Simulation summary

Q: What does r²SCAN give for TiCo3H (space group Pm-3m, no. 221)?
A: The wavelength (dip in reflectance) is 430 nm and the reflectance (dip in reflectance) is 62 %.

Task: estimate the r²SCAN result for BaPd2Ag (space group R-3m, no. 166).
Answer: wavelength (dip in reflectance) 550 nm and reflectance (dip in reflectance) 40 %

Q: What does r²SCAN give for Ti2Ni (space group Fd-3m, no. 227)?
A: The wavelength (dip in reflectance) is 630 nm and the reflectance (dip in reflectance) is 52 %.

Task: estimate the r²SCAN result for ScRhPtCu (space group F-43m, no. 216).
Answer: wavelength (dip in reflectance) 410 nm and reflectance (dip in reflectance) 44 %